Calculated properties

According to r2SCAN+rVV10, a neutral vacant chromium site (VCr) (site 1 of 3) in pseudo-hollandite TlCr$_{5}$S$_{8}$ (calculated in a cell of 28 atoms) (remark: not the ground state) has a calculated widest gap near the Fermi level of 0.411 eV and a calculated gap between filled and empty levels of 0.000 eV.
At the rMS-RPBEl level, a sulfur-for-tellurium substitution (STe) in WC-type ZrTe (1 of 18 replaced) (remark: doubtful: it includes the strain energy of another functional's geometry) shows a substitution energy of -0.55 eV.
According to DFT-HSE06, SrSnH6 in R-3 has a calculated band gap of 1.99 eV.
According to DFT-PBEsol, Sn substituting for Nb (next to 12 Co and 4 Nb) in TiNb3Co8 in P3m1 (1 in 9) has a substitution energy of 0.20 eV.
At the DFT-r2SCAN level, a neutral La vacancy (site 2 of 2) in LaAlGe in P63/mmc (48-atom cell, from the pure elements) shows a formation energy of 3.23 eV.
At the DFT-PBEsol level, a neutral native silver interstitial ($\mathrm{Ag_{i}}$) in NaAgO in Cmme, no. 67 (24-atom host supercell, chemical potentials taken from the elemental phases) shows a formation energy of 2.82 eV.
At the DFT-HSE06 level, a neutral N vacancy (site 4 of 7) in Sc4In2AlN7 in Imm2 (28-atom cell, from the pure elements) (remark: doubtful: it includes the strain energy of another functional's geometry) shows a formation energy of 3.39 eV.
At the BEEF-vdW level, As substituting for Se in InGa3Te3Se in P3m1 (1 in 4) (remark: doubtful: the moment doesn't fit the electron count, so bands are partly filled on this k-mesh) shows a net spin moment of the cell of 0.554 μB and a largest spin moment on one atom of 0.045 μB.
According to DFT-PBEsol, ScCoH$_{3}$ in Cmcm, no. 63 has a lattice constant a of 3.440 Å, a lattice constant b of 10.31 Å, a lattice constant c of 4.223 Å, a density of 4.743 g/cm³, a mean distance to the nearest neighbour of 1.688 Å and a shortest distance between two atoms of 1.541 Å.
At the DFT-r2SCAN level, Sc$_{3}$CoAl$_{5}$ in Amm2, no. 38 shows a density of states within about 0.4 eV of the Fermi level of 0.490 states/eV per atom.
According to DFT-PBEsol, Y$_{6}$Mn$_{2}$Al$_{2}$PS$_{13}$ in P1, no. 1 (remark: not the ground state; doubtful: the moment doesn't fit the electron count, so bands are partly filled on this k-mesh) has a largest spin moment on one atom of 3.611 μB.
At the DFT-HSE06 level, a zinc-for-gallium substitution (ZnGa) (6-fold site) in LaNiGa$_{3}$ in I4mm, no. 107 (1 of 15 replaced) shows a density of states within about 0.4 eV of the Fermi level of 0.395 states/eV per atom.
At the DFT-r2SCAN level, BaSrCdPBi in Cmc2$_{1}$, no. 36 shows a volume of 32.9 Å³/atom.
At the PET-OMat-S (machine-learned potential) level, an iridium-for-ruthenium substitution (IrRu) in Sc$_{4}$RuZnGa$_{2}$ in R$\bar{3}$m, no. 166 (1 of 4 replaced) shows a substitution energy of -0.82 eV.
According to DFT-r2SCAN, Ir$_{2}$Rh in P4/mmm, no. 123 has a lattice constant a of 2.707 Å and a lattice constant c of 11.49 Å.
According to optPBE-vdW, Be$_{3}$ZnTe$_{2}$S$_{2}$ in Cmm2, no. 35 has a longitudinal speed of sound in a polycrystal of 5.253 km/s, a transverse speed of sound in a polycrystal of 3.065 km/s and an elastic Debye temperature of 371.9 K.